Calculated properties

According to HSE06, PrSCl (space group No. 129) has a magnetic moment of 0.67 μ_B/atom.

At the r2SCAN level, CrTi2NbN4 (space group No. 8) (moments aligned ↑↑↓) shows a spin polarisation in the vicinity of the Fermi level of -0.22 % and a maximum spin magnetic moment on a single atom of 2.289 μB.

At the rVV10 level, C8H20AsLiO4 (space group No. 15) (pressure: 12 GPa) shows a V/N of 6.3 Å³ per atom.

According to PBEsol, HfNi6Ge6 (space group P6/mmm) (+0.75% biaxial strain in the (0001) plane) has a V/N of 13.2 Å³ per atom.